First-principles data

* bare, unpassivated (110) NiAl, N atom (bonded to 2 C and Si, and to Al of the surface; one of 2 alike) of intact adsorbed SiH(NMe2)3, coverage 1.08 × 10¹⁴ cm⁻²: PBEsol ΔSCF on r2SCAN+rVV10 geometries (remark: its lab check passed, but had no case like this; at best metastable, as a reacted form is lower; the hole is probably overscreened in this small cell) N 1s core-electron binding energy (CEBE) from E_F on a scale anchored to one measured line 399.97 eV